Cl1 F1 O9 Pb2 Ti4 (space group Cm, No. 8) by r2SCAN (remark: doubtful: the cell and its end members may not have kept one structure) => mixing enthalpy with respect to C2/m Pb2Ti4O9F2 and C2/m Pb2Ti4O9Cl2 -1.842 meV atom⁻¹